Simulation summary

formula, space group, case, method, remark, calculated E_g [eV]
AgCaSI, "R-3m, rhombohedral", -, r2SCAN+D3(BJ), -, 2.02
NiCo3V2, "Cmmm, orthorhombic", at 10 GPa, DFT (r2SCAN), -, 0.00
MoN2, "P-6m2, hexagonal", -2% biaxial strain in the (0001) plane, DFT-PBEsol, -, 0.87
TaLuSe4, "P2/c, monoclinic", "-3% uniaxial strain along [010], other dimensions held", TASK, -, 1.13
RhNa2CsCl6, "R-3, rhombohedral", at 6 GPa, DFT (r2SCAN), -, 2.29
BaAs2O4, R-3m, -, GW (G0W0 from r2SCAN), "doubtful: differences from other cells or methods may come from unequal k-meshes, smearings or other settings", 3.24
HgLi2Se2, "I4/mmm, tetragonal", -, evGW@r2SCAN, -, 2.03
MoSiGe, P3212, +0.75% biaxial strain in the (0001) plane, hybrid DFT (HSE06), -, 0.49
ordered Ge2.5Si0.5N4, "F-43m, cubic", "+1.5% biaxial strain in the (111) plane, other dimensions held", HSE12s, -, 3.21
InAgAuPd, "I-4m2, tetragonal", "-3.6% biaxial strain in the (100) plane, other dimensions held", hybrid DFT (HSE06), -, 0.00
ordered MgSe0.5Te0.5, "P3m1, trigonal", +6.75% shear strain between [0001] and [1-100], DFT (r2SCAN), -, 2.37
ordered Cs0.2K0.4Na0.4H, "C2/m, monoclinic", -, DFT-PBEsol, -, 2.39
AlB2N2P, "I-4m2, tetragonal", +3% uniaxial strain along [001], hybrid DFT (HSE06), -, 2.20
ZrTaTi2Si4, Pm, -, DFT-PBEsol, -, 0.00
InZnLa2, "Pmm2, orthorhombic", -, hybrid DFT (HSE06), -, 0.00
LiNbO2, P63/mmc, "+2% biaxial strain in the (10-10) plane, other dimensions held", hybrid DFT (HSE06), -, 2.26